[PBEsol0] In₄Ga₃P₂As₅ [R3m], neutral arsenic antisite on the phosphorus site (site 1 of 2), periodic cell with 42 atoms: calculated widest DOS gap near the Fermi level E_F = 1.039 eV, calculated occupied-unoccupied gap = 1.039 eV
[HSE] MoBr₃ [Pmmn]: calculated widest DOS gap near the Fermi level E_F = 3.008 eV, calculated occupied-unoccupied gap = 3.008 eV, maximum spin magnetic moment on a single atom = 2.300 μ_B
[WC] Pb₃SnSeTe₃ [R3m] (remark: doubtful: the cell may not be fully relaxed): calculated widest DOS gap near the Fermi level E_F = 0.481 eV, calculated occupied-unoccupied gap = 0.481 eV
[HSE] Ga₂Al₂NP₃ [P3m1], carbon incorporated on the phosphorus sublattice (next to 1 Al and 3 Ga), dopant: C, 8.33%: calculated widest DOS gap near the Fermi level E_F = 0.767 eV, calculated occupied-unoccupied gap = 0.000 eV
[HSEsol] CoC₄N₂H₄Cl₂, two-dimensional (2D) nanosheet (remark: doubtful): calculated widest DOS gap near the Fermi level E_F = 2.449 eV, calculated occupied-unoccupied gap = 2.449 eV
[HSE] Cu₂CdSnSTe₃ [Cm], iodine incorporated on the tellurium sublattice (site 2 of 2), 1 out of 12: calculated widest DOS gap near the Fermi level E_F = 0.348 eV, calculated occupied-unoccupied gap = 0.000 eV
[HSE] Y₂VPO₈ [I4̄m2], nitrogen incorporated on the phosphorus sublattice, 1 out of 4: calculated widest DOS gap near the Fermi level E_F = 4.131 eV, calculated occupied-unoccupied gap = 4.131 eV
[r²SCAN+rVV10] Ga₄Al₃N₇ [Cm], manganese incorporated on the aluminum sublattice (site 2 of 3), dopant: Mn, 11.1% (remark: doubtful): calculated widest DOS gap near the Fermi level E_F = 1.374 eV
[GAM] Al₂Te₂ClBr [Cm], neutral native bromine interstitial, periodic cell with 36 atoms: calculated widest DOS gap near the Fermi level E_F = 1.739 eV, calculated occupied-unoccupied gap = 0.000 eV
[HSEsol] Ac₂PH₂Br [P3̄m1], neutral oxygen in an interstitial position, periodic cell with 24 atoms: calculated widest DOS gap near the Fermi level E_F = 2.111 eV, calculated occupied-unoccupied gap = 2.111 eV
[v2-sregTM] In₂Al₂PAs₃ [P4̄m2]: calculated widest DOS gap near the Fermi level E_F = 1.235 eV, calculated occupied-unoccupied gap = 1.235 eV
[HSE] Mo2SSeTe2 [P1], P substituting for Se, 1 in 6: calculated widest DOS gap near the Fermi level E_F = 0.757 eV, calculated occupied-unoccupied gap = 0.000 eV